DFT results

spinel tritin tetranitride
functional: r²SCAN+rVV10
bulk modulus K: 192 GPa
measured: bulk modulus 149 GPa (γ, spinel, equation of state)

Al16Zn16O15N16S in #8
functional: r²SCANh
density: 4.59 g/cm^3
ΔE vs. competing phases: 37 meV atom⁻¹

zinc tetraphosphide (ZnP4) in #92
functional: r²SCAN+rVV10
theoretical bandgap: 1.05 eV

In2Sr4N in #141
functional: r2SCAN meta-GGA
mean atomic volume: 30.1 A^3/atom